{"compound": "Pd_5 cluster on the clean RuO2(110) surface", "system": "lowest-energy 2D structure, lying flat", "method": "GGA-PBEsol", "remark": "the slab's magnetism may be an artefact", "shortest Pd-Pd distance in the cluster [angstrom]": 2.51, "nearest-neighbor distance to a surface O atom [angstrom]": 2.05, "Bader charge transfer from the cluster to the support (positive when the cluster loses electrons) [e]": 1.05, "Hirshfeld-partitioned net spin moment on the supported cluster [μ_B]": 0.0, "E_adh, frozen free-cluster reference (positive = bound) [eV]": 8.30}
{"compound": "amorphous HfO2 slab bearing 6.7 OH per square nanometer of surface", "system": "band of the bend of OH bonded to two Hf (the 3rd highest in wavenumber of 5 such; 2 modes per cell) at the reacting site after the step O-H* + O-HfCl3* → (O)2HfCl2* + HCl (earlier: HfCl4 binds at O-H and loses Cl as HCl), in-plane cell area of 1.2 nm²", "method": "rev-vdW-DF2", "remark": "not checked against measurements; one small patch, and a learned potential made the glass; the product may have lower forms", "infrared band strength per cell for out-of-plane polarisation [km/mol]": 11}
{"compound": "amorphous Ga-Zn-O with Ga:Zn = 5:1", "system": "Ga atom (bonded to 4 O; 3.52 Å from the defect) at an O vacancy holding one H (charge +1; as H on metal; the missing O was bonded to 2 Ga and 1 Zn; nearest metals Ga at 2.0 Å, Ga at 2.0 Å, Zn at 2.6 Å, Ga at 3.1 Å and Ga at 3.3 Å)", "method": "LAK on r²SCAN geometries", "remark": "such values missed their lab check; a learned potential made the glass; the sign means little, as η is near 1", "gallium-71 quadrupolar coupling C_Q [MHz]": -9.5}
{"compound": "AlN(10-10), with one NH2 on each top Al and one H on each top N", "system": "band of the symmetric N-H stretch of hydrogen-bonded NH2 bonded to Al (2 modes per cell) at the reacting site after the step N-H* + N-Hf(NH2)3* → (N)2Hf(NH2)2* + NH3 (earlier: HfCl4 binds at N-H and loses Cl as HCl, then NH3 replaces the grafted group's Cl with NH2, releasing HCl (three times)), 0.9 nm² cell", "method": "r²SCAN+rVV10", "remark": "not checked against measurements; the product may have lower forms", "infrared band strength per cell for out-of-plane polarisation [km/mol]": 16}
{"compound": "tetragonal SrTiO3", "space_group": "I4/mcm", "system": "Au on Ti's site, charge -1, atom: Au with 6 O at 1.99 to 2.34 Å, part of the defect", "method": "PBEsol ΔSCF on r²SCAN geometries", "remark": "such values missed their lab check, which had only other elements; the frozen core may make Au's shifts too large", "Au 4f core-level binding energy shift relative to substitutional Au on the Ti site in charge state -3 [eV]": 1.67}
{"compound": "orthorhombic nickel monosilicide (NiSi)", "space_group": "Pnma, #62", "system": "randomly placed Mo atoms on Ni sites, c = 6.2/100 per lattice site, or 12% relative to Ni sites only", "method": "LDA on PBEsol geometries", "remark": "a cell changed shape, which a film might not allow", "Fermi-level DOS per atom [states/(eV atom)]": 0.33}
{"compound": "monoclinic zirconia", "system": "C(O)–Sr(Zr) pair, charge -2, at a 4-fold site of O, C1 symmetry, local vibrational mode: the only one, an asymmetric Zr-C-Zr stretch", "method": "RPBE at r²SCAN's lattice", "remark": "its lab check passed, but had no case like this; the structure may be metastable in r2SCAN", "harmonic wavenumber [cm⁻¹]": 863}
{"compound": "entrance-channel complex of the gas-phase Ta(CH3)3Cl2 + Br → Ta(CH2)(CH3)2Cl2 + HBr abstraction", "system": "doublet state", "method": "r²SCAN-D4//ωB97X-D3(BJ)", "remark": "not checked against measurements", "H − H(separated reactants) at 298 K [kJ mol⁻¹]": -14.6}
{"compound": "Si(110):H (1 H per top Si) + 2.4 HCl/nm²", "system": "recoil ejection of SiHCl2 from the surface, 1.25 nm² cell, 0 K, initial velocity along the outward normal given to the whole SiHCl2 unit, which is anchored by 1 Si-Si bond and whose Si sits 1.19 Å below the top atom", "method": "r²SCAN molecular dynamics", "remark": "not checked against measurements", "residual outward E_trans of escaped SiHCl2(SiH2) (est., E_recoil = 6.352 eV) [eV]": 0.01}
{"compound": "hexagonal osmium (Os)", "space_group": "P63/mmc, #194", "system": "free-standing 0.65 nm thick (0001) film, 3-atomic-layer slab, ordered Cl adsorption on the top side at a coverage of 7.7 × 10¹⁴ atoms/cm²", "method": "PBEsol on rescaled r²SCAN geometries", "remark": "not checked against measurements; the adsorbed atoms are so close that they probably repel and overlap", "chlorine adsorption energy ΔE_ads per adatom (referenced to ½ Cl2, negative if favorable, without zero-point correction) [eV]": -1.63}
{"compound": "amorphous Ga-Zn oxide (Ga:Zn = 2:1)", "system": "O atom (bonded to 3 Ga at 1.84 to 1.93 Å), defect-free, quenched sample 8", "method": "LAK on r²SCAN geometries", "remark": "such values missed their lab check; a learned potential made the glass", "NQCC C_Q for ¹⁷O [MHz]": 4.70}
{"compound": "cubic ordered In0.25Al0.75P", "space_group": "P-43m, #215", "system": "Hf(Al), chemically ordered alloy, elemental reservoirs (Δμi = 0 for all species)", "method": "rev-vdW-DF2 with HSE06 band edges", "remark": "not checked against measurements", "E_form (EF at midgap) [eV]": 0.79, "energetically most favorable charge state, Fermi level halfway between VBM and CBM [e]": 1}
{"compound": "wurtzite ZnO", "space_group": "P63mc", "system": "Ag on Zn's site next to Mg on Zn's site, charge +1, spin 1, about C1 symmetry, nucleus: O with 3 Zn at 2.02 to 2.03 Å and 1 Ag at 2.13 Å, 2.13 Å from the atom with the most spin, mean of 2 alike", "method": "HSE", "p-orbital spin population in the atom's PAW sphere [electrons]": 0.354}
{"compound": "a single Mg adatom at a B step (with a triangular microfacet) of Ti(0001)", "method": "transition-state theory on RPBE with PBEsol's prefactor", "remark": "the same calculation in r2SCAN+rVV10 missed its lab check on barriers", "per-path rate constant for adatom hopping on the terrace at 25 °C [s⁻¹]": 1.3e+11}
{"compound": "amorphous In-Ga-O with In:Ga = 2:1", "system": "O atom (bonded to 4 In; 3.71 Å from the defect) at interstitial H (charge +1; as a hydroxyl; nearest metals In at 2.3 Å, Ga at 2.4 Å, Ga at 2.7 Å, In at 3.0 Å and In at 3.2 Å)", "method": "r²SCAN", "remark": "such values missed their lab check; a learned potential made the glass", "NQCC C_Q for ¹⁷O [MHz]": -3.07, "EFG tensor asymmetry": 0.64}
{"compound": "wurtzite ZnO co-doped with Na (16.7% of cation sites) and Ga (16.7% of cation sites)", "system": "σ = 0, Zn32Na8Ga8O48 SQS (one configuration), homogeneous P reversal, wurtzite → h-BN-like → inverted wurtzite", "method": "r²SCAN+rVV10", "remark": "this method missed its lab check; real films switch at far lower fields", "Ec (intrinsic, max. path slope, forward) [MV/cm]": 13.5, "theoretical intrinsic coercivity from the steepest slope of the polarization-reversal path, backward [MV/cm]": 13.7}
{"compound": "gallium nitride (GaN)", "system": "Si(Ga)–Zn(Ga) pair, charge 0, C1 symmetry, local vibrational mode: the highest of 8, mainly a stretch of N-Si", "method": "r²SCAN", "normalized kinetic energy distribution (KED) weight in the mode for a neighboring N atom 1.74 Å away from the defect's Si": 0.67, "fraction of the mode's kinetic energy localized on the defect's Si atom": 0.24, "tilt of the defect Si atom's oscillation direction away from the c-axis [°]": 70}
{"compound": "In-Ga-Zn oxide (amorphous, 3:1:1 metal atomic ratio)", "system": "In atom (neighbours O at 2.09, 2.12, 2.14 and 2.21 Å; H at 1.75 Å; nearest metal Ga at 3.11 Å; 1.75 Å from the defect) at an O vacancy with one H 2.2 Å away (charge -1; as H on metal; the missing O was bonded to 4 In; the metals nearest to the vacant site are In at 1.8 Å, In at 2.0 Å, In at 2.4 Å, In at 2.6 Å and In at 3.7 Å)", "method": "r²SCAN ΔSCF", "remark": "not checked against measurements; a learned potential made the glass; it may ionize in a larger cell; metals trap two of the electrons, and in HSE06 such forms are almost never as stable as charge +1; without the cell's charged background, about 0.2 eV higher per unit of positive charge", "EB(In 3d) − ⟨EB(In 3d, defect-free film)⟩ [eV]": -0.14}
{"compound": "Al2O3-covered Si(001)", "system": "Al atom (bonded to 5 O at 1.75 to 1.98 Å; 2.5 Å from the defect's centre; 2.0 Å into the amorphous Al2O3 from the interface) at an O vacancy with added 2 H (charge +2; 1.0 Å into the amorphous Al2O3 from the interface) in a stack", "method": "r²SCAN ΔSCF on HSE06 geometries", "remark": "atoms' shifts narrowly missed their lab check; one small model of the interface; includes a wider rearrangement of the stack; the passivant doesn't stay bonded at the defect; the frozen core made Al's shifts 12% off in test molecules", "Al 2p BE shift (reference: mean peak position inside the amorphous Al2O3, defect absent) [eV]": 0.17}
{"compound": "the reaction O3* → O2* + O* on Ni(111)", "method": "harmonic transition-state theory on r²SCAN+rVV10//rev-vdW-DF2", "remark": "the same calculation in rev-vdW-DF2 missed its lab check on barriers; a stray imaginary mode, so a lower structure may lie near; it probably has a faster way to split; no saddle, as the path falls straight to the products; further bonds break past the saddle", "log10 k_fwd (s⁻¹) at 200 °C": 12.1, "log10 k_fwd (s⁻¹) at 300 °C": 12.2, "log10 k_fwd (s⁻¹) at 400 °C": 12.2}
{"compound": "molybdenum (Mo)", "space_group": "Im-3m, #229", "system": "ordered alloy with Ge on 1 of 16 Mo sites, neutral Mo15Ge supercell, space group Pm-3m, uniaxial tension along [100], transverse stresses relaxed", "method": "GGA-PBEsol", "remark": "not checked against measurements; earlier instabilities weren't tested", "ideal tensile strength (ITS, first local maximum in true stress) [GPa]": 24.4, "critical engineering strain εc at peak tensile stress [%]": 12.5, "change in ideal tensile strength relative to the pure host [%]": -18.9}
{"compound": "the reaction TaI5* → TaI4* + I* on Al-terminated Al3Ta(110) precovered with 7.2 CH3 per nm²", "system": "1.4 nm² cell", "method": "r²SCAN+rVV10//rev-vdW-DF2", "remark": "the same calculation in rev-vdW-DF2 missed its lab check on clean surfaces' barriers; the layer has a lower arrangement that the search missed; the layer rearranges into a higher form than its reference, and a lower one may exist; only an estimate, as no saddle converged", "forward barrier Ea,fwd, referenced to the adsorbed reactant [eV]": 0.12}
{"compound": "Y2O3(111) (bixbyite, hydroxylated, 3.1 bridging OH/nm²)", "system": "band of the skeletal bend at Mo bonded to Cl and three O (mixed with the skeletal bend at Y bonded to six O; Y-O stretch of O bonded to Mo and Y; 2 modes per cell) at the reacting site after the step O-H* + MoO2Cl2 → O-MoO2Cl* + HCl, in-plane cell area of 1.9 nm²", "method": "r²SCAN+rVV10", "remark": "such values missed their lab check in r2SCAN+rVV10; the product may have lower forms", "intensity-weighted mean harmonic frequency [cm⁻¹]": 331, "vibrational wavenumber in the harmonic approximation with hydrogen exchanged for deuterium [cm⁻¹]": 330}
{"compound": "wurtzite GaN co-doped with Be (4.17% of cation sites) and Si (4.17% of cation sites)", "system": "fully relaxed, single Ga44Be2Si2N48 SQS", "method": "HSE", "remark": "not checked against measurements", "kt^2 [%]": 1.4}